| compound | symmetry | method | bulk modulus [GPa] |
|---|---|---|---|
| SrCa2O3 | No. 164 | DFT (LDA) | 118 |
| Ag2In2SeTe3 | No. 5 | MACE-MPA-0 (machine-learned potential) | 37 |